DFT results

NaNiVO5 in P-1; r2SCAN; volume: 11.2 Å³/atom
Ta2O5 in I41/amd, temperature: 1200; PET-MAD corrected by r2SCAN; mean linear thermal expansion from 300 K to 1200 K in dynamics under a potential corrected by DFT: 1.9 10⁻⁶/K; largest less least expansion among the cell's axes, from 300 K to 1200 K, in dynamics under a potential corrected by DFT: 6.5 10⁻⁶/K; size of the mean linear thermal expansion from 300 to 1200 K: 1.9 10⁻⁶/K
Gd2Ni2Ga in Immm; r2SCAN; volume: 18.7 Å³/atom
V8O in P4_2/mnm; r2SCAN; formation energy: -0.55 eV/atom
Ba3Ir(CN)3 in P63/m; HSE06; calculated least direct gap: 1.71 eV
FeIr in P4/nmm; r2SCAN; volume: 13.2 Å³/atom
Lu2Ni2Sn in Immm; r2SCAN; volume: 18.6 Å³/atom
KTiF5 in I2_12_12_1; PBEsol; net magnetic moment: 0.00 μB/atom
Cu2FeCrS4 in I-42m; r2SCAN; net magnetic moment: 0.25 μB/atom
HfOsSi in P-62m; LDA; density: 13.96 g/cm³; states at Fermi level: 0.38 per eV per atom
LiLuTi2O6 in R3; r2SCAN; calculated band gap: 3.70 eV
Cs2NiMnF6 in R-3m; r2SCAN; largest atomic moment: 4.20 μB; magnetisation: 0.36 T; lead of parallel spins over the best other order: -41 meV per magnetic atom; vs measured: saturation moment per atom = 0.24 μB (12R)